1. OH-terminated α-cristobalite SiO<sub>2</sub>(101) bearing 4.9 single Si–OH groups per square nanometer, surface O atom (bonded to Si, and to Cu of the adsorbate; 0.4 Å below the adsorbate-free surface's top heavy atom) beside the adsorbed product of the step O-H* + Cu(dmap)2 → O-Cu(dmap)* + Hdmap (dmap = 1-dimethylamino-2-propoxo), θ = 0.61 nm⁻²: r²SCAN+rVV10 (remark: the product may have lower forms) d_O-Si 1.59 Å, bond length between surface O and adsorbate Cu 1.84 Å